low-density non-crystalline InGaZnO₄ (mass density 5.53 g/cm³), O atom (bonded to 1 In, 1 Ga and 2 Zn; to 1 In and 3 Zn without the defect; 3.07 Å from the defect) at interstitial H (charge -1; as H on metal; nearest metals Zn at 1.6 Å, Zn at 1.7 Å, In at 3.2 Å, In at 3.4 Å and Zn at 3.4 Å) by LAK on r2SCAN geometries (remark: such values missed their lab check; a learned potential made the glass; usually not the lowest form at this charge) -> ¹⁷O QCC (C_Q) -2.80 MHz